Computed values

Si, Sb–Zn defect pair (Sb_Si–Zn_Si), charge 0, spin 1/2, about Cs symmetry, nucleus: Si with 4 Si at 2.36 to 2.37 Å, 3.81 Å from the atom with the most spin, mean of 2 alike
functional: PBEsol on HSE06 geometries
remark: probably depends on the cell's size
Voronoi spin population of the atom: 0.024 electrons